| formula | space group | case | theory | remark | electronic DOS in a window of about ±0.4 eV centered on the Fermi energy [states/eV per atom] |
|---|---|---|---|---|---|
| HfTiMoCo | F-43m, cubic | neutral Mo on the Hf site (Mo<sub>Hf</sub>), 32-atom cell | DFT-r2SCAN | doubtful | 0.691 |
| SrGaSi | P-6m2, hexagonal | Al incorporated on the Ga sublattice (Al<sub>Ga</sub>), 1 in 8 | DFT-HSE06 | - | 0.306 |